Computed values

elementary step C₂H₄* + * → CH₂CH* + H* on Mo(321); harmonic transition-state theory on rev-vdW-DF2 (remark: this method missed its lab check on barriers); log10(k_f/s⁻¹) at 200 °C: 8.7; log10(k_f/s⁻¹) at 300 °C: 9.5; log10(k_f/s⁻¹) at 400 °C: 10.1; log₁₀(k_−1/s⁻¹), reverse step, per site with θ = 1 for each reacting adsorbate, T = 300 °C: 4.1; log10 γ at 300 °C, γ = reaction probability per gas-surface collision: 0.0
reaction Ru(acac)(CO)2* → Ru(acac)(CO)* + CO* on Ru(0001), acac: acetylacetonate; harmonic transition-state theory on optB88-vdW//rev-vdW-DF2 (remark: the same calculation in rev-vdW-DF2 missed its lab check on barriers); log10(k_f/s⁻¹) at 200 °C: 11.5; log10(k_f/s⁻¹) at 300 °C: 12.1; log10(k_f/s⁻¹) at 400 °C: 12.5; log₁₀(k_−1/s⁻¹), reverse step, per site with θ = 1 for each reacting adsorbate, T = 300 °C: 9.8
the reaction Ti(CH3CH(CH3)OH)(CH3CH(CH3)O)2N* → Ti(CH3CH(CH3)O)2N* + CH3CH(CH3)OH* on N/Ti-terminated TiN(100); harmonic transition-state theory on RPBE//rev-vdW-DF2; log10(k_f/s⁻¹) at 200 °C: 11.6; log10(k_f/s⁻¹) at 300 °C: 11.9; log10(k_f/s⁻¹) at 400 °C: 12.1; log₁₀(k_−1/s⁻¹), reverse step, per site with θ = 1 for each reacting adsorbate, T = 300 °C: 10.6
surface reaction of acac ligands with adsorbed N₂H₄ to adsorbed Hacac and NH₂NH on Rh(111), Hacac: acetylacetone (enol), acac: acetylacetonate; harmonic transition-state theory on r2SCAN+rVV10//rev-vdW-DF2 (remark: the same calculation in rev-vdW-DF2 missed its lab check on barriers; a lower minimum lies just before the saddle; the slab's lower magnetic state isn't used); log10(k_f/s⁻¹) at 200 °C, per site at unit coverages: 10.3; log10(k_f/s⁻¹) at 300 °C, per site at unit coverages: 10.6; log10(k_f/s⁻¹) at 400 °C, per site at unit coverages: 10.8
fragmentation Ta(NH₃)Cl₅(a) → TaCl₅(a) + NH₃(a) on (101̄1)-oriented ε-TaN with nitrogen termination; harmonic transition-state theory on r2SCAN+rVV10//rev-vdW-DF2 (remark: the same calculation in rev-vdW-DF2 missed its lab check on barriers; the barrier may be far too high, as the path may not begin at the reactant's lowest pose; only an estimate, as no saddle converged); log10(k_f/s⁻¹) at 200 °C: 9.8; log10(k_f/s⁻¹) at 300 °C: 10.3; log10(k_f/s⁻¹) at 400 °C: 10.6; log₁₀(k_−1/s⁻¹), reverse step, per site with θ = 1 for each reacting adsorbate, T = 300 °C: 1.3
the reaction SiHF* → SiH* + F* on Mo/Si-terminated tetragonal MoSi2(110); harmonic transition-state theory on optB88-vdW//rev-vdW-DF2 (remark: the same calculation in rev-vdW-DF2 missed its lab check on barriers); log10(k_f/s⁻¹) at 200 °C: 4.7; log10(k_f/s⁻¹) at 300 °C: 6.2; log10(k_f/s⁻¹) at 400 °C: 7.2; log₁₀(k_−1/s⁻¹), reverse step, per site with θ = 1 for each reacting adsorbate, T = 300 °C: 7.7
SiH₃SiH* → SiH₃* + SiH* on Si-terminated C54-TiSi₂(111); harmonic transition-state theory on rev-vdW-DF2 (remark: this method missed its lab check on barriers; the saddle has no imaginary mode on a rigid slab); log10(k_f/s⁻¹) at 200 °C: 8.9; log10(k_f/s⁻¹) at 300 °C: 9.4; log10(k_f/s⁻¹) at 400 °C: 9.7; log₁₀(k_−1/s⁻¹), reverse step, per site with θ = 1 for each reacting adsorbate, T = 300 °C: 9.5
Mo(NH₃)Cl₄* → MoCl₄* + NH₃* on the Mo/N-terminated β-Mo₂N(001) surface; harmonic transition-state theory on rev-vdW-DF2 (remark: this method missed its lab check on barriers; only an estimate, as no saddle converged); log10(k_f/s⁻¹) at 200 °C: 2.9; log10(k_f/s⁻¹) at 300 °C: 5.0; log10(k_f/s⁻¹) at 400 °C: 6.5
the reaction NH* → H* + N* on Cu(111); harmonic transition-state theory on RPBE//rev-vdW-DF2; log10(k_f/s⁻¹) at 200 °C: -7.8; log10(k_f/s⁻¹) at 300 °C: -4.1; log10(k_f/s⁻¹) at 400 °C: -1.5; log₁₀(k_−1/s⁻¹), reverse step, per site with θ = 1 for each reacting adsorbate, T = 300 °C: 6.1
surface reaction Ir(CH₂CHCH₂)₃(ads) + H(ads) → Ir(CH₂CHCH₂)₂(ads) + CH₃CHCH₂(ads) on Ir(111); harmonic transition-state theory on rev-vdW-DF2 (remark: this method missed its lab check on barriers; only an estimate, as no saddle converged); log10(k_f/s⁻¹) at 200 °C, per site at unit coverages: 4.8; log10(k_f/s⁻¹) at 300 °C, per site at unit coverages: 6.3; log10(k_f/s⁻¹) at 400 °C, per site at unit coverages: 7.3; log₁₀(k_−1/s⁻¹), reverse step, per site with θ = 1 for each reacting adsorbate, T = 300 °C: -16.8
elementary step CH₃C* → CH₂C* + H* at the Al/Rh-terminated (110) surface of RhAl; harmonic transition-state theory on rev-vdW-DF2 (remark: this method missed its lab check on barriers); log10(k_f/s⁻¹) at 200 °C: 6.2; log10(k_f/s⁻¹) at 300 °C: 7.1; log10(k_f/s⁻¹) at 400 °C: 7.8; log₁₀(k_−1/s⁻¹), reverse step, per site with θ = 1 for each reacting adsorbate, T = 300 °C: 6.9